asymmetric 43.1° grain boundary (3 -15 5)/(13 -9 3) (Σ37) in CsCl-type NiAl by LAK + Landauer transport (remark: the same calculation in r2SCAN missed its lab check on pure metals' clean boundaries) → ASR (area-specific resistance) 0.991 fΩ m², R̄ (incident from (3 1̄5 5) grain) 49.6 %, R̄ (incident from (13 9̄ 3) grain) 51.1 %, specific Landauer conductance (per unit area) 0.5079 ×10¹⁵ S/m²
amorphous HfO₂ with a surface OH density of 6.7 nm⁻², Si atom (bonded to 4 F, and to 2 O of the surface) of intact adsorbed SiF4, 0.84 nm⁻² coverage by r²SCAN on r²SCAN+rVV10 geometries (remark: one small patch, and a learned potential made the glass) → Bader charge on Si in the ground state 3.29 e, q_Bader(Si) with the core hole (hole charge included) 3.53 e, Bader electron gain ΔN of the adsorbate in response to core ionization (overestimates the transferred charge) 0.37
aqueous cleavage of the Si-Si bond of Si(OH)-Si at a corner of a ten-atom cage cut from silicon and capped with H, as on a (111) face (a cluster model of silicon) by HF, extra explicit waters: 3, etchant: 1 M, mechanism: associative by ωB97M-V/SMD//B3LYP-D4 (remark: this method missed its lab check; rough, as its top isn't a saddle) → ΔG‡ at 25 °C (maximum rise in G from the reactants or any prior minimum) 86.8 kJ mol⁻¹, log10 of the per-bond transition state theory rate in s⁻¹ at 25 °C in 1 M etchant -2.4, log_10 of the per-bond second-order Eyring rate constant (M⁻¹ s⁻¹) at 25 °C in the dilute limit -2.4
N on O's site in amorphous In-Ga-Zn oxide (In:Ga:Zn = 5:1:6), at an O site originally bonded to Zn at 1.91 Å, Zn at 1.93 Å, Zn at 1.94 Å, Zn at 1.98 Å, Fermi level at the conduction band minimum, against ½N2 and ½O2 by HSE06 (remark: a learned potential made the glass; not checked against measurements, and a related check on crystals missed; one site in one model) → E_f (q = +1) 6.19 eV, E_f (q = -1) 4.23 eV
intermediate in the aqueous cleavage of the Al-N bond of Al(OH)2(H2O)-NHAl(OH)2(H2O) (a cluster model of AlN) by NH2OH (by its O), 3 further explicit waters, etchant at 1 mol/L, a path on which the metal first binds the new group; at this point: with the bond whole and a new group other than water on the metal by B3LYP-D4/C-PCM → internuclear distance of the scissile Al–N bond to the leaving group 1.949 Å
reactant complex (RC) for the ligand-exchange reaction Pt(CH₂CHCH₂)₂ + Al(CH₃)₃ → Pt(CH₂CHCH₂)(CH₃) + Al(CH₂CHCH₂)(CH₃)₂ in the gas phase, singlet state by ωB97M-V//ωB97X-D3(BJ) (remark: not checked against measurements) → enthalpy minus the summed enthalpies of the isolated reactants, all at 298 K -48.7 kJ mol⁻¹
bare Mo(110) slab, reaction RuCp2 → C10H9Ru* + H* (by C-H scission; RuCp2 = bis(cyclopentadienyl)ruthenium), 1.12 nm² periodic slab model by rev-vdW-DF2//r²SCAN+rVV10 (remark: r2SCAN+rVV10 missed its lab check on barriers; crowded by its periodic images) → TS energy relative to separated reactants -2.99 eV
(2×1)-reconstructed Si(100) surface with each dimer atom capped by a single H, etch step (*Si)2(*SiH)Si(CH3) + HCl(g) → (*Si)2SiCl(CH3) + *SiH2 (HCl breaking the Si-Si dimer bond), lateral cell size: 1.18 nm² by r²SCAN+rVV10 → d(Si–Cl) of the new bond in the product 2.09 Å, d(Si–H) of the new bond in the product 1.48 Å
gaseous SnCl4, name: tin tetrachloride by ωB97X-D3(BJ) → zero point energy (ZPE) 0.138 eV, min. harmonic vib. freq. 97 cm⁻¹, maximum harmonic vibrational wavenumber 423 cm⁻¹
beta-Si₃N₄, Ga_Si, -1 charge state, 1 × 10²⁰ defects per cm³, excluding scattering by free carriers, isotropic average by PBEsol (partly with r²SCAN force constants) + T-matrix and Boltzmann transport (remark: the same calculation in r2SCAN missed its lab check on dopants that give free carriers; this method makes the pure crystal's conductivity far too high) → lattice thermal conductivity at 300 K with defect scattering from the mass difference only 106 W/mK
stack of monoclinic HfO2(010) between W(110) electrodes with 5.6 more O per nm² by HSE06 (remark: one small model of the interface) → excess Bader electrons on the electrode per unit interface area -7.38 per nm²
cassiterite (SnO₂), Rh_Sn by r²SCAN with HSE06 band edges (remark: such peaks were too low in GaN) → luminescence band maximum for radiative capture of an electron by the defect with charge +1 0.88 eV